DFT results

An O atom (neighbours Ga at 1.80 Å (which has 4 O), Zn at 2.06 Å (4 O), In at 2.17 Å (6 O)) in low-density amorphous structure of InGaZnO<sub>4</sub> at 5.53 grams per cubic centimetre (defect-free, melt-quenched sample 1, broadened by 1 eV, energy scale aligned to the experimental peak of ZnO) was studied in r²SCAN with a full core hole (remark: such values missed their lab check; a learned potential made the glass), where its oxygen K-edge XAS onset (0.25 Mb cross-section threshold) equals 531.52 eV, its normalized first moment of the O K-edge XAS spectrum over 528–548 eV equals 538.23 eV, its energy position of peak 1 of 3 in the O K-edge X-ray absorption near-edge structure equals 534.8 eV, its E<sub>peak</sub> (O K-edge XAS, 2nd of 3 peaks) equals 538.8 eV and its E<sub>peak</sub> (O K-edge absorption, peak 3 of 3) equals 541.2 eV.

Within r²SCAN+rVV10, bis(cyclopentadienyl)dimethylhafnium adsorbed on a full inhibitor layer of butylphosphonic acid (bound by BuPO3H2 + OH* → PC4H10O3* + H2O; 3.4 per nm²), less one molecule per cell, on amorphous SiO<sub>2</sub> film surface with an areal OH density of 4.1/nm² (lateral cell area: 1.45 nm²) (remark: one patch of a glass that a learned potential made; the slab has a lower form) is found to have a shortest H–O distance between the molecule and an inhibitor (H in the molecule, O in the inhibitor) of 2.43 angstrom, a Δz of the precursor's Hf from the undisturbed layer's top heavy atom, positive above it of -0.3 angstrom and a total Bader charge of the adsorbed molecule of 0.01 e.

Within HSE06, the H-decorated O vacancy close to the interface of Si<sub>4</sub>O<sub>5</sub>N<sub>2</sub> on Si(001) (0.3 Å deep in a-Si<sub>4</sub>O<sub>5</sub>N<sub>2</sub>, measured from interface 1) (remark: one site in one model; not checked against measurements) is found to have a binding energy of H relative to a free H atom (positive if bound), charge state 0 before and after binding of 1.82 eV, a binding energy relative to an isolated H atom with the Fermi level at the Si valence band maximum (positive = bound) of 2.54 eV and an energy required to remove H as a free atom with E<sub>F</sub> at the center of the Si bandgap of 1.98 eV.

Within a collision-limit estimate on CCSD(T)//PBE0-D3(BJ), the gas-phase reaction Zr(NMe2)3(OSiH3) → Zr(NMe2)2(OSiH3) + NMe2 (remark: not checked against measurements) is found to have a log10 of the upper limit to the high-pressure-limit rate constant (s⁻¹) at 200 °C of -21.1, a log10 of the upper limit to the high-pressure-limit rate constant (s⁻¹) at 300 °C of -13.9 and a log10 of the upper limit to the high-pressure-limit rate constant (s⁻¹) at 400 °C of -8.9.

Within unimolecular rate theory on PBE0-D3(BJ), gaseous Mo(acac)3 (10 Pa in 100 Pa of N2, acac: acetylacetonate) (remark: the same calculation in ωB97M-V missed its lab check on main-group rates) is found to have an upper-limit log10 k<sub>tot</sub> (k<sub>tot</sub> in s⁻¹), single-step unimolecular dissociation, all channels, 100 °C of -23.0, an upper-limit log10 k<sub>tot</sub> (k<sub>tot</sub> in s⁻¹), single-step unimolecular dissociation, all channels, 200 °C of -15.1, an upper-limit log10 k<sub>tot</sub> (k<sub>tot</sub> in s⁻¹), single-step unimolecular dissociation, all channels, 300 °C of -9.9, an upper-limit log10 k<sub>tot</sub> (k<sub>tot</sub> in s⁻¹), single-step unimolecular dissociation, all channels, 400 °C of -6.3 and a temperature giving an upper bound of 0.01 s⁻¹ on the total first-order rate constant for one-step unimolecular decomposition of 560 °C.

Within CCSD(T)//ωB97X-D3(BJ), the gas-phase dissociative ionization e⁻ + SnHEt → SnEt⁺ + H + 2 e⁻ (remark: not checked against measurements) is found to have a thermochemical threshold at 0 K of 9.32 eV.

Sb incorporated on the B sublattice in cubic BN ([defect] = 1×10²⁰ cm⁻³, q = +2, ignoring scattering from mobile carriers) was studied in PBEsol (partly with r²SCAN force constants) + T-matrix and Boltzmann transport (remark: the same calculation in r2SCAN missed its lab check on dopants that give free carriers; the defect's scattering is probably a little low; from a small supercell, whose images affect the defect strongly), where its average rate of phonon scattering by defects at 3 THz equals 4.3 ns⁻¹, its average rate of phonon scattering by defects at 4 THz equals 34 ns⁻¹, its average rate of phonon scattering by defects at 6 THz equals 650 ns⁻¹, its average rate of phonon scattering by defects at 8 THz equals 97 ns⁻¹, its average rate of phonon scattering by defects at 12 THz equals 74 ns⁻¹ and its average rate of phonon scattering by defects at 16 THz equals 100 ns⁻¹.

Within PBEsol, (Zn, Ti)-codoped w-GaN with Zn on 8.33% and Ti on 8.33% of cation sites ((0001)-oriented film at 0% biaxial strain, single Ga<sub>40</sub>Zn<sub>4</sub>Ti<sub>4</sub>N<sub>48</sub> special quasirandom structure, monodomain) (remark: not checked against measurements) is found to have an elastic constant C<sub>11</sub> of 320 GPa, an elastic constant C<sub>12</sub> of 131 GPa, an elastic constant C<sub>13</sub> of 101 GPa, an elastic constant C<sub>33</sub> of 338 GPa and an elastic constant C<sub>44</sub> of 82 GPa.

the H-elimination step cyclo[C(CHCH<sub>2</sub>)CHCHCHCH]* → cyclo[C(CHCH)CHCHCHCH]* + H* on a CoAl(110) slab with Al/Co termination was studied in harmonic transition-state theory on r²SCAN+rVV10//rev-vdW-DF2 (remark: the same calculation in rev-vdW-DF2 missed its lab check on barriers; the slab's lower magnetic state isn't used), where its log10(k<sub>1</sub>/s⁻¹), forward step, T = 200 °C equals 11.0, its log10(k<sub>1</sub>/s⁻¹), forward step, T = 300 °C equals 11.4, its log10(k<sub>1</sub>/s⁻¹), forward step, T = 400 °C equals 11.7 and its log10 of the backward rate constant in site⁻¹ s⁻¹ at 300 °C and unit coverages equals 8.1.

Within rev-vdW-DF2 on r²SCAN+rVV10 geometries, the reaction Si-CH3 + H2O → Si-OH + CH4 of one molecule with one Si-CH3 bond in amorphous porous organosilicate (SiCOH) with a 2:3 molar ratio of methyl groups to silicon (Si<sub>27</sub>C<sub>18</sub>O<sub>45</sub>H<sub>54</sub> structural model) (attack at the Si of one SiO3C1 unit, 1.84 Å bond picked for low final-state energy, leaving C attached to 3 H and 1 Si at 110°, 111° and 111° to this bond) (remark: not checked against measurements; the glass is a bond-switching model) is found to have an E(pre-reaction complex) − E(empty glass) − E(free molecule) of -0.09 eV.

Within optB88-vdW//r²SCAN+rVV10, an inhibitor layer of 3-hexyne (bound by hexyne → C6H9* + H*) on clean (001) surface of C54-type TiSi<sub>2</sub> (lateral cell area: 1.57 nm²) (remark: r2SCAN+rVV10 missed its lab check on layers' densities and losses; the slab has a lower form) is found to have a saturation coverage, until sites run out or further molecules gain over 1.9 eV less than the first of 2.6 molecules per nm².

scission of surface-bound CH<sub>2</sub>NH<sub>2</sub> into surface-bound CH<sub>2</sub> and NH<sub>2</sub> on Mo(110) was studied in rev-vdW-DF2 (remark: this method missed its lab check), where its activation barrier relative to the adsorbed reactant equals 0.81 eV.

Within rev-vdW-DF2 on r²SCAN+rVV10 geometries, the reaction Al-N + NH3 → Al-NH2 + H-N of one molecule with one Al-N bond in amorphous-phase AlN (one typical reaction site, bond length 1.9 Å, first shell of the attacked Al: 4 N, of the leaving N: 4 Al at 112°, 116° and 121° to the bond) (remark: not checked against measurements; a learned potential made the glass; other bonds change too; the search is unsure in glasses with a metal) is found to have an E(pre-reaction complex) − E(empty glass) − E(free molecule) of 4.04 eV.

polar orthorhombic (Pca21) HfO2 with La on 6.25% of the cation sites and compensating vacancies on 1.56% of the O sites ((001) film at -1% biaxial strain, one quasi-random Hf30La2O63 cell, single domain, axis 1 the long one and 3 along the polarization as counted from fluorite) was studied in r²SCAN+rVV10 (remark: not checked against measurements), where its elastic constant C<sub>44</sub> equals 94 GPa, its elastic constant C<sub>55</sub> equals 91 GPa and its elastic constant C<sub>66</sub> equals 129 GPa.

Within scalar-relativistic r²SCAN, the neon–manganese neutral-atom pair in isolation (lowest-lying electronic state obtained) is found to have a highest occupied one-electron energy level at an internuclear separation of 2.6 Å of -4.31 eV, a highest occupied one-electron energy level at an internuclear separation of 2.8 Å of -4.38 eV, a highest occupied one-electron energy level at an internuclear separation of 3 Å of -4.44 eV and a highest occupied one-electron energy level at an internuclear separation of 3.25 Å of -4.49 eV.

NiSi<sub>2</sub>(112) (CaF2 type, unreconstructed, vicinal of (111), intact Si-Ni-Si terrace layer, 3rd lowest-energy edge (PBEsol, midpoint μ), min. CN = 4 at Ni, ΔN_Si = −1 per period vs. bulk + terraces) was studied in r²SCAN+rVV10 on rescaled PBEsol geometries (remark: not checked against measurements), where its surface energy γ (chemical potentials midway between the pure elements' limits) equals 1.74 J/m^2.

The etch step *Rh + *O → RhO(g) (the Rh is an adatom, and takes O from the terrace) on Rh(111) with a terrace O density of 1.0 per nm² (lateral cell area of 0.99 nm²) was studied in RPBE//r²SCAN+rVV10 (remark: not checked against measurements; its electronic state is in doubt; r2SCAN+rVV10's magnetism here may be an artefact; the open-shell product is less sure), where its ΔE to the separated products equals 3.27 eV and its desorption energy of the product molecule equals 3.06 eV.

Within B2GP-PLYP-D3(BJ)//ωB97X-D3(BJ), the gas-phase dissociative electron attachment e⁻ + TeCl(OMe) → TeCl + OCH3⁻ (remark: not checked against measurements) is found to have a thermochemical threshold at 0 K of 0.73 eV.

Within LC-ωPBE-D3(BJ)/SMD//B3LYP-D4, the aqueous cleavage of the In-N bond of [In(OH)3-NH2]⁻ (a cluster model of InN in an alkali) by acid hydrolysis with H3O⁺ (hydrolysis reaction, 3 additional explicit waters, etchant concentration 1 mol/L) (remark: this method missed its lab check; includes the metal's uptake of water; the metal may hold too few waters) is found to have a Gibbs free energy of the reactant complex relative to the separated reactants at 25 °C of -113.5 kJ mol⁻¹, a Gibbs energy of activation Δ‡G from separated reactants (indium–nitrogen bond cleavage, T = 25 °C) of -69.0 kJ mol⁻¹ and a ΔG of the product complex vs. separated reactants (25 °C) of -98.0 kJ mol⁻¹.

Within PW6B95-D3(BJ)//ωB97X-D3(BJ), the MoO(CH<sub>3</sub>)Cl<sub>2</sub>···Al(CH<sub>3</sub>)<sub>2</sub>Cl product complex formed by gas-phase ligand exchange between MoOCl<sub>3</sub> and Al(CH<sub>3</sub>)<sub>3</sub> (spin doublet) (remark: not checked against measurements) is found to have an enthalpy minus the summed enthalpies of the isolated reactants, all at 298 K of -179.7 kJ mol⁻¹.

Within DD-RSH-CAM, a Ta interstitial in GeSi<sub>3</sub> (space group P-4m2, no. 115) (alloy with an ordered atomic arrangement) is found to have a nearest-neighbor Ta-Si distance (charge state +2) of 2.49 angstrom, a nearest-neighbor Ta-Si distance (charge state +1) of 2.46 angstrom and a nearest-neighbor Ta-Si distance (charge state 0) of 2.45 angstrom.

Within harmonic transition-state theory on rev-vdW-DF2, the step from cyclo[C(C(CH<sub>3</sub>)<sub>2</sub>)CH(O)CHC(CH<sub>2</sub>)CHCH]* and O* (initial state) to cyclo[C(C(CH<sub>2</sub>)(CH<sub>3</sub>))CH(O)CHC(CH<sub>2</sub>)CHCH]* and OH* (final state) on the Ru(0001) facet (remark: this method missed its lab check on barriers) is found to have a common logarithm of the rate constant of the forward reaction in s⁻¹ per site, at 200 °C and unit coverages of 3.8, a common logarithm of the rate constant of the forward reaction in s⁻¹ per site, at 300 °C and unit coverages of 5.4, a common logarithm of the rate constant of the forward reaction in s⁻¹ per site, at 400 °C and unit coverages of 6.6 and a log10 of the backward rate constant in site⁻¹ s⁻¹ at 300 °C and unit coverages of 4.8.

the chromium–zinc neutral-atom pair in isolation (lowest-lying electronic state obtained) was studied in scalar-relativistic r²SCAN, where its splitting between the two lowest-energy electron configurations found (R = 1.1 Å) equals 0.01 eV, its splitting between the two lowest-energy electron configurations found (R = 1.2 Å) equals 0.19 eV, its splitting between the two lowest-energy electron configurations found (R = 1.3 Å) equals 0.10 eV, its splitting between the two lowest-energy electron configurations found (R = 1.4 Å) equals 0.12 eV, its splitting between the two lowest-energy electron configurations found (R = 1.5 Å) equals 0.38 eV and its splitting between the two lowest-energy electron configurations found (R = 1.6 Å) equals 0.61 eV.

An O atom (in ClMoO2; bonded to Mo, and to In of the surface; one of 2 alike) of the adsorbed product of the step MoO2Cl2 → MoO2Cl* + Cl* on adsorbate-free In<sub>2</sub>O<sub>3</sub>(111) in the bixbyite structure (at a coverage of 0.56/nm²) was studied in r²SCAN+rVV10 (remark: the product may have lower forms), where its O–Mo bond length equals 1.74 angstrom, its oxygen–indium bond distance to the surface equals 2.31 angstrom and its vertical offset Δz from the highest non-H atom of the pre-adsorption surface equals 0.9 angstrom.